crystal  space group  case  theory  theoretical minimum vertical band gap [eV]
Cs2KRbS6  Cm  -  GLLB-SC  3.020
HfO2  -  (100)-oriented slab, about 7 Å thick  TPSS  3.910
Pb5S3SeTe  R3m, No. 160  -  HSEsol  0.665
GaInSSe  Cm, No. 8  2D sheet, 2 layers  HSE06@PBE  2.154